Calculated properties

Task: estimate the r2SCAN result for the (001) surface of Ba5Nb2O9(O2) (space group C2/c) (remark: with the H2O split).
Answer: adsorption energy of H2O on a metal or metalloid ion -1.18 eV and adsorption energy of CO on a metal or metalloid ion less that of H2O 0.87 eV

Task: estimate the r2SCAN+U result for the (211) surface of pyrochlore Y2V2O7.
Answer: adsorption energy of H2O on a metal or metalloid ion -1.30 eV, adsorption energy of CO on a metal or metalloid ion -0.44 eV and adsorption energy of CO on a metal or metalloid ion less that of H2O 0.86 eV

Task: estimate the r2SCAN+U result for the (010) surface of CsCoO2 (space group Cmce).
Answer: adsorption energy of H2O on a metal or metalloid ion -0.82 eV, adsorption energy of NH3 on a metal or metalloid ion -0.41 eV and adsorption energy of H2O on a metal or metalloid ion less that of NH3 -0.41 eV

Task: estimate the r2SCAN result for the (101) surface of Ba2MnGe2O7 (space group P-421m) (remark: with the H2O split).
Answer: adsorption energy of H2O on a metal or metalloid ion -1.11 eV and adsorption energy of CO on a metal or metalloid ion less that of H2O 0.57 eV

Q: What does r2SCAN give for the (010) surface of ferberite (FeWO4) (space group P2/c)?
A: The adsorption energy of H2O on a metal or metalloid ion is -0.89 eV, the adsorption energy of CO on a metal or metalloid ion is -0.70 eV and the adsorption energy of CO on a metal or metalloid ion less that of H2O is 0.19 eV.

Q: What does r2SCAN give for the (101) surface of Bi4Ta2O11 (space group P-1) (remark: with the H2O split)?
A: The adsorption energy of H2O on a metal or metalloid ion is -0.84 eV and the adsorption energy of H2O on a metal or metalloid ion less that of NH3 is -0.08 eV.

Task: estimate the r2SCAN result for the (100) surface of NaCaAsO4 (space group Pnma) (on: cation) (remark: with the H2O split).
Answer: adsorption energy of H2O on a metal or metalloid ion -1.55 eV and adsorption energy of H2O on a metal or metalloid ion less that of NH3 -0.46 eV

Q: What does r2SCAN+U give for the (10-12) surface of Ca2VO3 (space group P-3m1) (remark: with the H2O split)?
A: The adsorption energy of H2O on a metal or metalloid ion is -1.07 eV and the adsorption energy of H2O on a metal or metalloid ion less that of NH3 is -0.37 eV.

Task: estimate the r2SCAN result for the (10-14) surface of Li2ZrWO6 (space group R3) (remark: with the H2O split).
Answer: adsorption energy of H2O on a metal or metalloid ion -2.07 eV and adsorption energy of H2O on a metal or metalloid ion less that of NH3 -0.33 eV

Q: What does r2SCAN+U give for the (110) surface of La3VO6 (space group Cmc21) (remark: with the H2O split)?
A: The adsorption energy of H2O on a metal or metalloid ion is -1.48 eV.

Task: estimate the r2SCAN+U result for the (021) surface of Mg3MnO4 (space group Cmmm) (on: cation).
Answer: adsorption energy of H2O on a metal or metalloid ion -0.66 eV, adsorption energy of NH3 on a metal or metalloid ion -0.63 eV and adsorption energy of H2O on a metal or metalloid ion less that of NH3 -0.03 eV

Q: What does r2SCAN+U give for the (001) surface of MgMo2O7 (space group P21/c)?
A: The adsorption energy of H2O on a metal or metalloid ion is -0.71 eV, the adsorption energy of CO on a metal or metalloid ion is -0.31 eV and the adsorption energy of CO on a metal or metalloid ion less that of H2O is 0.40 eV.